DFT results

* monoclinic Sb2Se3 (C2/m, #12): r2SCAN + spin-orbit coupling valence-band spin-splitting energy 0.00 meV, valence-band spin-splitting strength α_v 0.00 eV Å, conduction band spin-splitting energy 0.00 meV, linear spin-splitting coefficient of the conduction band 0.00 eV Å
* cubic Fr2KGdCl6 (Fm-3m, #225): r2SCAN+rVV10 calculated electronic band gap 4.60 eV